First-principles data

## AgZnAlTe3 in P1
hybrid DFT (HSE06) results
remark: doubtful
hole effective mass (harmonic mean over directions): 0.619 m_e

## Ir4CuAl2Ga in Fmm2
DFT (r2SCAN) results
average volume per atom: 13 Å^3/atom